First-principles data

According to ωB97M-V//r²SCAN+rVV10, the reaction [C5H7O2]* + HfCp2Me2 → Me* + [C5H7O2]Hf(C5H5)2Me (HfCp2Me2 = bis(cyclopentadienyl)dimethylhafnium) at a full inhibitor layer of acetylacetone (enol) (bound by Hacac + NH2* → C5H7O2* + NH3; 3.4 per nm²) on NH2/NH-terminated amorphous Si3N4 (4.3 NH2/nm², 4.3 NH/nm²) (surface cell area 1.16 nm²) (remark: not checked against measurements; from a constrained structure, not a true saddle; its edge-sharing tetrahedra may be unusually reactive; one patch of a glass that a learned potential made; the slab has a lower form) has a transition-state energy (relative to the separated reactants) of 4.27 eV and an activation barrier (from the adsorbed state) of 5.13 eV. According to rev-vdW-DF2//r²SCAN+rVV10, the reaction [C6H6N]* + HfCp2Me2 → Me* + [C6H6N]Hf(C5H5)2Me (HfCp2Me2 = bis(cyclopentadienyl)dimethylhafnium) at a full inhibitor layer of aniline (bound by aniline + OH* → C6H6N* + H2O; 4.2 per nm²) on a-HfO2 with an OH site density of 6.7 sites/nm² (surface cell area 1.19 nm²) (remark: not checked against measurements; one patch of a glass that a learned potential made) has a transition-state energy (relative to the separated reactants) of 1.93 eV, an activation barrier (from the adsorbed state) of 2.51 eV, a reaction energy (from the separated reactants to the adsorbed products) of -0.45 eV and a reaction energy (from the separated reactants to the separated products) of 0.41 eV. According to HSE06-D3(BJ)//r²SCAN+rVV10, the reaction O-[C5H13O2Si]* + HfCp2Me2 → O-Hf(C5H5)2Me* + [C5H13O2Si]Me (HfCp2Me2 = bis(cyclopentadienyl)dimethylhafnium) at a full inhibitor layer of trimethoxy(propyl)silane (bound by Si(nPr)(OMe)3 + H* → SiC5H13O2* + CH4O; 2.8 per nm²) on a-SiO2 with an OH site density of 4.1 sites/nm² (surface cell area 1.45 nm²) (remark: not checked against measurements; from a constrained structure, not a true saddle; one patch of a glass that a learned potential made; the slab has a lower form) has a transition-state energy (relative to the separated reactants) of 2.81 eV and an activation barrier (from the adsorbed state) of 3.45 eV. At the optB88-vdW//r²SCAN+rVV10 level, the reaction AlMe3 → AlMe2* + Me* (AlMe3 = trimethylaluminium) on bare Mo(110) surface (surface cell area 1.12 nm²) (remark: r2SCAN+rVV10 missed its lab check on barriers; a lower path may exist) shows a transition-state energy (relative to the separated reactants) of -1.73 eV. At the r²SCAN+rVV10 level, the reaction [C7H7N]H* + Hf(NMe2)4 → [C7H7N]Hf(NMe2)3* + HNMe2 (Hf(NMe2)4 = tetrakis(dimethylamido)hafnium) at a full inhibitor layer of p-toluidine (bound by toluidine → C7H8N* + ½ H2; 2.0 per nm²) on bare W(110) surface (surface cell area 1.48 nm²) (remark: not checked against measurements) shows a transition-state energy (relative to the separated reactants) of -0.31 eV, an activation barrier (from the adsorbed state) of 0.67 eV, a reaction energy (from the separated reactants to the adsorbed products) of -0.93 eV and a reaction energy (from the separated reactants to the separated products) of -0.46 eV. At the RPBE//r²SCAN+rVV10 level, the reaction Mo(PhEt)2 → Mo(PhEt)* + PhEt* (Mo(PhEt)2 = bis(ethylbenzene)molybdenum) on bare Pt(111) surface (surface cell area 1.07 nm²) (remark: r2SCAN+rVV10 missed its lab check on barriers; a structure isn't fully relaxed; from a constrained structure, not a true saddle; its electronic state is in doubt) shows a transition-state energy (relative to the separated reactants) of 0.43 eV. According to rev-vdW-DF2//r²SCAN+rVV10, the reaction [C5H9O2]* + Ru(tmm)(CO)3 → [C5H9O2]Ru(tmm)(CO)2* + CO (Ru(tmm)(CO)3 = tricarbonyl(trimethylenemethane)ruthenium) at a full inhibitor layer of pivalic acid (bound by tBuCOOH → C5H9O2* + ½ H2; 3.9 per nm²), less one molecule per cell, on bare TiN(100) surface (surface cell area 1.78 nm²) (remark: not checked against measurements; from a constrained structure, not a true saddle) has a transition-state energy (relative to the separated reactants) of 5.59 eV and an activation barrier (from the adsorbed state) of 5.92 eV. At the optB88-vdW//r²SCAN+rVV10 level, the reaction [C5H7O2]* + Ru(EtCp)2 → EtCp* + [C5H7O2]Ru(EtCp)* (Ru(EtCp)2 = bis(ethylcyclopentadienyl)ruthenium) at a full inhibitor layer of acetylacetone (enol) (bound by Hacac + OH* → C5H7O2* + H2O; 3.6 per nm²) on amorphous Al2O3 with 7.2 OH per nm² (1.11 nm² cell) (remark: not checked against measurements; a surface atom is drawn up, over an unknown barrier; from a constrained structure, not a true saddle; one patch of a glass that a learned potential made; the slab has a lower form) shows a transition-state energy (relative to the separated reactants) of 3.08 eV. According to rev-vdW-DF2//r²SCAN+rVV10, the reaction O-H* + Ru(PhEt)(Et-chd) → O-Ru(Et-chd)(PhEt·H)* (Ru(PhEt)(Et-chd) = (1-ethyl-1,4-cyclohexadiene)(ethylbenzene)ruthenium) on a-TiO2 with an OH site density of 4.1 sites/nm² (surface cell area 1.46 nm²) (remark: r2SCAN+rVV10 missed its lab check on barriers; a higher saddle may lie on the way; a lower path may exist; one patch of a glass that a learned potential made; the saddle covers only part of the step) has a transition-state energy (relative to the separated reactants) of -0.01 eV. According to r²SCAN+rVV10, the reaction Hf(NMe2)4 → Hf(NMe2)3* + NMe2* (Hf(NMe2)4 = tetrakis(dimethylamido)hafnium) at a full inhibitor layer of benzaldehyde (bound by benzaldehyde → C7H5O* + ½ H2; 2.5 per nm²) on bare Ru(0001) surface (surface cell area 1.57 nm²) (remark: not checked against measurements; an unconfirmed saddle; the inhibitors move aside, over an unknown barrier) has a transition-state energy (relative to the separated reactants) of 1.17 eV, an activation barrier (from the adsorbed state) of 2.11 eV and a shift of the transition-state energy by the inhibitor (inhibited less uninhibited surface, each at its best site) of 4.37 eV. According to r²SCAN+rVV10, the reaction Si-O + H2O → Si-OH + H-O of one molecule with one Si-O bond in Si22C22O33H66 model of organosilicate glass (SiCOH) with a methyl-to-silicon ratio of 1 (site selected as typical, Si–O distance 1.63 Å, first shell of 3 O and 1 C for the attacked Si and 2 Si for the leaving O, Si–O–Si = 148°) (remark: barely checked against measurements; the glass is a bond-switching model; probably about 0.2 eV too low, to judge by coupled cluster on molecules) has a transition-state energy (relative to the free gas and the empty glass) of 1.42 eV and an activation barrier (from the molecule's lowest state beside the bond) of 1.72 eV. At the ωB97M-V//r²SCAN+rVV10 level, the reaction Si-H* + HfCl4 → Si-Cl* + HfHCl3 at a full inhibitor layer of butylphosphonic acid (bound by BuPO3H2 + H* → PC4H10O3* + H2; 5.1 per nm²), less one molecule per cell, on H-terminated Si(100)-(2×1), one H per surface dimer atom (surface cell area 1.18 nm²) (remark: not checked against measurements) shows a transition-state energy (relative to the separated reactants) of 0.38 eV, an activation barrier (from the adsorbed state) of 1.80 eV, a shift of the transition-state energy by the inhibitor (inhibited less uninhibited surface, each at its best site) of -0.31 eV, a reaction energy (from the separated reactants to the adsorbed products) of -0.02 eV and a reaction energy (from the separated reactants to the separated products) of 1.11 eV. According to r²SCAN+rVV10, the reaction [C4H9S]* + MoCl5 → Cl* + [C4H9S]MoCl4 at a full inhibitor layer of butanethiol (bound by BuSH → C4H9S* + ½ H2; 6.1 per nm²), less one molecule per cell, on bare Cu(111) (1.48 nm² cell) (remark: not checked against measurements; the top may be a constrained point on the way into the layer) has a transition-state energy (relative to the separated reactants) of -1.52 eV. According to r²SCAN on r²SCAN+rVV10 geometries, the reaction Si-O + NH3 → Si-NH2 + H-O of one molecule with one Si-O bond in amorphous SiO2 with one OH group per six Si atoms (Si36O75H6 model) (lowest obtained in a survey of bonds of the same type) (remark: barely checked against measurements; the glass is a bond-switching model; probably about 0.2 eV too low, to judge by coupled cluster on molecules) has a transition-state energy (relative to the free gas and the empty glass) of 0.45 eV.